| Crystal | Case | Functional | Remark | Result |
|---|---|---|---|---|
| an O vacancy in a stack of amorphous HfO2 between TiN(001) electrodes | 2.2 Å from the electrode's outer plane at interface 2, at a site bonded to 3 Hf + 1 Ti, 8.6×10¹³ per cm² | HSE06 | one site in one model; the defect moves or rebonds away from this site; not checked against measurements | formation energy with EF at the electrode Fermi level, relative to O2 molecules 5.06 eV; E_scav(O), this site → interstitial in the electrode interior (negative = exothermic) 6.72 eV; scavenging energy for moving this site's O into an existing N vacancy in the electrode (negative = favourable) 1.04 eV; ΔE for O transfer from this site to the nearest interface (negative = exothermic) 0.59 eV |
| F_O in the TiN(001)/m-ZrO2(010)/TiN(001) stack with 5.5 excess O per nm² | 2.0 Å from the electrode's outer plane at interface 1, at a site bonded to 1 Ti + 2 Zr, 9.2×10¹³ per cm² | HSE06 | one site in one model; not checked against measurements | formation energy with EF at the electrode Fermi level, relative to F2 and O2 molecules -0.80 eV |